DFT results

[transition-state theory on optB88-vdW//r²SCAN+rVV10] amorphous Si3N4 with surface densities of 4.3 NH2 and 4.3 NH per nm², reaction N-H* + Ru(EtCp)2 → N-Ru(EtCp)* + EtCpH (Ru(EtCp)2 = bis(ethylcyclopentadienyl)ruthenium) at a full inhibitor layer of phenol (bound by phenol → C6H5O* + H*; 1.7 per nm²), less one molecule per cell,, 1.16 nm² periodic slab, gas held at 10 Pa (remark: not checked against measurements; its edge-sharing tetrahedra may be unusually reactive; one patch of a glass that a learned potential made; the slab has a lower form; with estimated vibrations): Arrhenius activation energy for desorption of the gaseous product at 250 °C = 1.43 eV, log10 of the first-order rate constant for desorption of the gaseous product in s⁻¹ at 250 °C = 4.6
[transition-state theory on optB88-vdW//r²SCAN+rVV10] amorphous HfO2 with 6.7 OH/nm², reaction O-H* + Hf(MeCp)2Me2 → O-Hf(MeCp)2Me* + CH4 (Hf(MeCp)2Me2 = dimethylbis(methylcyclopentadienyl)hafnium) at a full inhibitor layer of acetylacetone (enol) (bound by Hacac + OH* → C5H7O2* + H2O; 3.3 per nm²), less one molecule per cell,, 1.19 nm² periodic slab, gas held at 10 Pa (remark: not checked against measurements; a surface atom is drawn up, over an unknown barrier; one patch of a glass that a learned potential made; with estimated vibrations): Arrhenius activation energy for desorption of the gaseous product at 250 °C = 0.01 eV, log10 of the first-order rate constant for desorption of the gaseous product in s⁻¹ at 250 °C = 12.8
[transition-state theory on optB88-vdW//r²SCAN+rVV10] SiOCH model surface of methylated a-SiO2 (2.8 Si-CH3/nm², 1.4 OH/nm²), reaction O-H* + NiCp2 → O-Ni(C5H5)* + CpH (NiCp2 = bis(cyclopentadienyl)nickel), 1.45 nm² periodic slab, gas held at 10 Pa (remark: not checked against measurements; its electronic state is in doubt; one patch of a glass that a learned potential made; the slab may have a lower form): Arrhenius activation energy for desorption of the gaseous product at 250 °C = 0.60 eV, log10 of the first-order rate constant for desorption of the gaseous product in s⁻¹ at 250 °C = 11.0